Formula & Symmetry & Case & Method & Remark & ⁶⁷Zn isotropic hyperfine interaction A$_{iso}$ [MHz] & b(⁶⁷Zn) (hyperfine convention A∥ = a + 2b) [MHz] \\
\hline
wurtzite ZnO & P63mc & As on Zn's site, charge +2, spin 1/2, about C3v symmetry, nucleus: Zn with 4 O at 1.93 to 2.09 Å, 3.33 Å from the atom with the most spin, mean of 6 alike & PBEsol on HSE06 geometries & this charge is never the stable one; the isotropic part lacks core polarization & 7.64 & 0.67 \\